reaction SiH2I2* → SiHI2* + H* on Si-terminated CoSi2(111) precovered with 4.0 (Cp) per nm², 1.49 nm² surface supercell by RPBE//rev-vdW-DF2 (remark: the layer rearranges into a higher form than its reference, and a lower one may exist) => activation barrier for the back reaction starting from separately adsorbed products 0.31 eV
AlH3(N(CH3)3) on the Al/Rh-terminated RhAl(110) surface by RPBE//rev-vdW-DF2 (remark: the same calculation in rev-vdW-DF2 missed its lab check on binding energies) => Gibbs adsorption energy within the harmonic approximation at 200 °C and 10 Pa -0.93 eV, Gibbs adsorption energy within the harmonic approximation at 300 °C and 10 Pa -0.67 eV, Gibbs adsorption energy within the harmonic approximation at 400 °C and 10 Pa -0.41 eV
the gas-phase dissociative ionization e⁻ + Mo(NtBu)Cl2 → MoCl2 + NtBu⁺ (rearranged) + 2 e⁻ by ωB97M-V//ωB97X-D3(BJ) (remark: not checked against measurements) => E_th (thermochemical, 0 K) 10.79 eV
hexagonal ruthenium (Ru) (space group P63/mmc), vacancy-mediated Hf diffusion, substitutional on the Ru site, paired with V_Ru by r2SCAN meta-GGA (remark: this method missed its lab check on differences between solutes) => activation energy for diffusion including vacancy formation, thermal equilibrium vacancies 4.75 eV, Q at fixed vacancy concentration 1.93 eV
cubic boron nitride (BN) (space group F-43m), As interstitial (As_i), atoms exchanged with reservoirs of the pure elements by HSE06 hybrid DFT (remark: a lower state may be missing; the guest may have taken a host atom's site; not checked against measurements) => formation energy E_f of the defect with charge +3 for a Fermi level at the top of the valence band 11.53 eV
reaction Ir(hfac)* → Ir(CF3C(O)CC(CF3)O)* + H* on Ir(211), hfac: hexafluoroacetylacetonate by harmonic transition-state theory on r²SCAN+rVV10//rev-vdW-DF2 (remark: the same calculation in rev-vdW-DF2 missed its lab check on barriers) => log10(k_1/s⁻¹), forward step, T = 200 °C 7.1, log10(k_1/s⁻¹), forward step, T = 300 °C 8.2, log10(k_1/s⁻¹), forward step, T = 400 °C 9.0, base-10 logarithm of the per-site reverse rate constant in s⁻¹ at 300 °C and unit coverages 5.4
initially clean m-HfO2(001) with 2.8 HCl/nm² adsorbed (rearranged structure), surface unit cell of 1.05 nm² by r²SCAN+rVV10 (remark: from a provisional projection) => ICOHP(H-O), mean for added H bonded to 1 O -9.13 eV, ⟨ICOBI⟩(H–O), added H, CN_O = 1 0.73
bare Cu(111) surface, reaction C2H3O2* + NH3 → AcOH + NH2* at a full inhibitor layer of acetic acid (bound by AcOH → C2H3O2* + ½ H2; 6.7 per nm²), lateral cell area 1.48 nm², under 10 Pa of gas by transition-state theory on rev-vdW-DF2//r²SCAN+rVV10 (remark: r2SCAN+rVV10 missed its lab check on layers' densities and losses; other bonds change too) => base-10 logarithm of the reactive sticking coefficient, 250 °C -8.6
bulk ZnO (space group P63mc), etch reaction ZnO(s) + 2 HCl(g) + 2 CH3CN(g) → ZnCl2(CH3CN)2(g) + H2O(g) by rev-vdW-DF2//r²SCAN+rVV10 (remark: only r2SCAN+rVV10 has a lab check's verdict) => net reaction energy per atom removed -1.10 eV
organosilicate glass (SiCOH) with one methyl group to each Si (modelled as Si22C22O33H66), reaction Si-O + HCl → Si-Cl + H-O of one molecule with one Si-O bond, at one 1.63 Å bond picked as typical, with the attacked Si bonded to 3 O and 1 C, and the leaving O to 2 Si at an angle of 145° to the bond by PBE0-D3(BJ) on r²SCAN+rVV10 geometries (remark: the glass is a bond-switching model) => calculated E_LUMO − E_HOMO at Γ for the starting cell without the molecule 7.60 eV, calculated band gap E_g of the simulation cell (Γ point, pre-reactive complex) 7.75 eV, calculated band gap E_g at Γ for the transition structure 7.33 eV, calculated Γ-point band gap of the product supercell 7.78 eV
polar Pca2₁ phase of ZrO2 with 18.8 cat.% Tm and compensating vacancies on 4.69% of O sites, unstressed, one Zr26Tm6O61 special quasi-random structure, single-domain, long axis labelled 1, positive 3 along the polarization relative to the fluorite parent phase by DFT-LDA (remark: not checked against measurements; the polar phase is strongly distorted; functionals disagree widely) => piezoelectric strain constant d33 -1.1 pm/V, clamped-film piezoelectric coefficient d33,f along c -0.63 pm/V
α-quartz silica (space group P3221), B–N defect pair (B_Si–N_O), charge state +1, C1 symmetry by HSE06 at r²SCAN's lattice => mean B–O distance (defect B to 2 O neighbours) 1.325 Å, N-O bond distance at the defect site 1.324 Å
elementary step CHCHCHCHCHC* + * → CHCHCCHCHC* + H* on Ni(111) by optB88-vdW//rev-vdW-DF2 (remark: not checked against measurements) => reaction energy with each species adsorbed separately 0.10 eV
the gas-phase dissociative electron attachment e⁻ + Htriaz → (CH3)2CHNN + NHiPr⁻, parent molecule: 1,3-diisopropyltriazene by PBE0-D3(BJ)//ωB97X-D3(BJ) (remark: not checked against measurements) => E_th (thermochemical, 0 K) 1.40 eV
non-crystalline Si3N4 with 4.3 surface NH2 and 4.3 surface NH per square nanometer, reaction N-H* + Ru(EtCp)2 → N-Ru(EtCp)* + EtCpH (Ru(EtCp)2 = bis(ethylcyclopentadienyl)ruthenium) at a full inhibitor layer of butyltrihydroxysilane (bound by Si(nBu)(OH)3 + NH2* → SiC4H11O3* + NH3; 3.4 per nm²), less one molecule per cell,, lateral cell area 1.16 nm², under 10 Pa of gas by transition-state theory on rev-vdW-DF2//r²SCAN+rVV10 (remark: not checked against measurements; an unconfirmed saddle; its edge-sharing tetrahedra may be unusually reactive; one patch of a glass that a learned potential made; the reference layer relaxed to a lower form; the slab has a lower form; with estimated vibrations) => log10 k_fwd (k_fwd in s⁻¹, adsorbed reactant) at 250 °C -20.5
gas-phase dissociation Ru(dmbd)(CO) → Ru(CO) + dmbd, dmbd: 2,3-dimethylbutadiene by r²SCAN-D4//ωB97X-D3(BJ) (remark: not checked against measurements) => bond dissociation energy (BDE) at 0 K 2.75 eV